Calculated properties

At the r²SCAN level, the 193Ir Mössbauer effect in ScIr₄Ge₂ (#136) shows an Ir quadrupole splitting of -2.18 mm/s, a principal EFG component Vzz at the Ir site of -13.7 ×10²¹ V/m² and an EFG asymmetry parameter η at the Ir site of 0.43.
According to r²SCAN+rVV10, CdIn₄As₄Se (#160) has a 1D u_rms(Cd) at 0 K of 0.047 Å, a 1D u_rms(In) at 0 K of 0.042 Å, a 1D u_rms(As) at 0 K of 0.044 Å and a 1D u_rms(Se) at 0 K of 0.046 Å.